According to ωB97M-V/SMD//B3LYP-D4 with 12 explicit outer waters plus a DLPNO-CCSD(T) correction found without them, the aqueous deprotonation reaction [ZnCl(H2O)5]⁺ → [ZnCl(OH)(H2O)2] + H⁺ + 2 H2O (remark: the same calculation in ωB97M-V/SMD missed its lab check; the method's mean absolute error on like measurements is 1.9 log units) has a pKa at 25 °C of 4.5. According to PBE0-D3(BJ)/SMD//B3LYP-D4 with 12 explicit outer waters, the reaction [ZnF3(H2O)2]⁻(aq) ⇌ [ZnF3(OH)(H2O)]²⁻(aq) + H⁺(aq) (remark: the same calculation in ωB97M-V/SMD missed its lab check; the method's mean absolute error on like measurements is 2.2 log units) has a pKa at 25 °C of 9.2. According to PBE0-D3(BJ)/SMD//B3LYP-D4 with no outer waters and a literature proton hydration energy, [Ce(HO2)2(H2O)5]⁺(aq) = [Ce(HO2)2(OH)(H2O)4](aq) + H⁺(aq) (ligand, in any protonation state: peroxide) (remark: the same calculation in ωB97M-V/SMD missed its lab check; the method's mean absolute error on like measurements is 4.1 log units) has a pKa at 25 °C of 15.7. At the DLPNO-CCSD(T)/CBS//B3LYP-D4 plus ωB97M-V/SMD solvation with no outer waters and a literature proton hydration energy level, the reaction [Co(C3H4N2)(H2O)5]³⁺ ⇌ [Co(C3H4N2)(OH)(H2O)4]²⁺ + H⁺ in aqueous solution (ligand, in any protonation state: pyrazole) (remark: the same calculation in ωB97M-V/SMD missed its lab check; the method's mean absolute error on like measurements is 4.4 log units) shows a pKa at 25 °C of -7.2. According to ωB97M-V/SMD//B3LYP-D4 with no outer waters and a literature proton hydration energy, the aqueous equilibrium [Fe(C2H7O7P2)(OH)(H2O)4]⁺ ⇌ [Fe(C2H6O7P2)(OH)(H2O)3] + H2O + H⁺ (ligand, in any protonation state: 1-hydroxyethane-1,1-diphosphonate) (remark: this method missed its lab check; the method's mean absolute error on like measurements is 4.1 log units) has a pKa at 25 °C of -4.8 and a standard Gibbs energy of reaction at 25 °C of -27.2 kJ/mol. According to r²SCAN-D4/SMD//B3LYP-D4 with no outer waters and a literature proton hydration energy, [Pd(OH)3(H2O)3]⁺(aq) = [Pd(OH)4(H2O)2](aq) + H⁺(aq) (remark: the same calculation in ωB97M-V/SMD missed its lab check; the method's mean absolute error on like measurements is 4.0 log units) has a pKa at 25 °C of 1.6. According to ωB97M-V/SMD//B3LYP-D4 with no outer waters and a literature proton hydration energy, the acid dissociation [Ru(C6H5N3)(H2O)5]²⁺ ⇌ [Ru(C6H4N3)(H2O)5]⁺ + H⁺ in water (ligand, in any protonation state: benzotriazole) (remark: this method missed its lab check; the method's mean absolute error on like measurements is 4.1 log units) has a pKa at 25 °C of 2.4 and a standard Gibbs energy of reaction at 25 °C of 14.0 kJ/mol. At the PBE0-D3(BJ)/SMD//B3LYP-D4 with 12 explicit outer waters level, the aqueous equilibrium [FeF(H2O)5]⁺ ⇌ [FeF(OH)(H2O)4] + H⁺ (remark: the same calculation in ωB97M-V/SMD missed its lab check; the method's mean absolute error on like measurements is 2.2 log units) shows a pKa at 25 °C of 8.4. According to r²SCAN-D4/SMD//B3LYP-D4 with 12 explicit outer waters, the reaction [WO2(O2)(OH)]⁻(aq) ⇌ [WO3(O2)]²⁻(aq) + H⁺(aq) (ligand, in any protonation state: peroxide) (remark: the same calculation in ωB97M-V/SMD missed its lab check; the method's mean absolute error on like measurements is 2.6 log units) has a pKa at 25 °C of 4.9. According to r²SCAN-D4/SMD//B3LYP-D4 with 12 explicit outer waters, the aqueous equilibrium H2S ⇌ HS⁻ + H⁺ (ligand, in any protonation state: sulfide) (remark: the method's mean absolute error on like measurements is 2.0 log units) has a pKa at 25 °C of 3.6. At the LC-ωPBE-D3(BJ)/SMD//B3LYP-D4 with no outer waters and a literature proton hydration energy level, the aqueous equilibrium [Sb(C2O4)(OH)(H2O)] ⇌ [Sb(C2O4)(OH)2]⁻ + H⁺ (ligand, in any protonation state: oxalate) (remark: the same calculation in ωB97M-V/SMD missed its lab check; the method's mean absolute error on like measurements is 4.1 log units) shows a pKa at 25 °C of 3.3. According to r²SCAN-D4/SMD//B3LYP-D4 with no outer waters and a literature proton hydration energy, the aqueous equilibrium C3H6NO3⁻ ⇌ C3H5NO3²⁻ + H⁺ (ligand, in any protonation state: L-serinate) (remark: the same calculation in ωB97M-V/SMD missed its lab check; the method's mean absolute error on like measurements is 3.4 log units) has a pKa at 25 °C of 24.7.